First-principles data

Sr7Nb6O21 (R-3), interstitial C by r²SCAN → binding energy for single-C insertion -3.33 eV, ΔV on adding one C atom 4.8 Å³, ΔM_tot of the cell on adding one C atom 0.00 μ_B
MgGa2GeN4 (I-42m), C interstitial defect by r²SCAN (remark: with the framework broken) → binding energy for single-C insertion -5.17 eV
Dy2FeN3 (Immm), C interstitial defect by r²SCAN (remark: may include the filling of a band) → binding energy for single-C insertion -3.21 eV
TaPd5Au2 (I4/mmm), interstitial C by r²SCAN → binding energy for single-C insertion -1.50 eV, ΔV on adding one C atom 9.0 Å³, ΔM_tot of the cell on adding one C atom 0.00 μ_B